First-principles data

At the PET-MAD-S 1.6 (machine-learned potential) level, GePbSi2C3Sn (Cm, monoclinic) shows a lowest optical-branch frequency at the BZ center (negative for an imaginary mode) of 96.95 cm⁻¹.
According to r2SCAN, TiAl3 (Pmmm, orthorhombic) has a volume per atom of 16.0 A^3/atom.
According to PBEsol, Cs2MoCl5 (P4/mmm, tetragonal) (remark: not the ground state) has a Hill shear modulus of 8.44 GPa, a VRH Young's modulus of 20.96 GPa, an elastic stiffness coefficient c11 of 19.81 GPa, an elastic stiffness coefficient c12 of 2.98 GPa, an elastic stiffness coefficient c13 of 7.58 GPa and an elastic stiffness coefficient c33 of 67.27 GPa.
At the AFQMC level, Sr3P2 (P-3m1, trigonal) shows a crystal binding energy relative to isolated atoms of 3.580 eV per atom.